Simulation summary

At the r²SCAN level, monoclinic Li4PtGeO6 (space group #5) shows a hole eff. mass (b direction) of 2.9 mₑ, a mh* at 4° from [10−1] of 3.1 mₑ and a mh* at 4° from [101] of 3.4 mₑ. At the r²SCAN level, Rb4Hf5O12 (space group P-3m1) shows an ab-plane hole mass of 1.6 mₑ.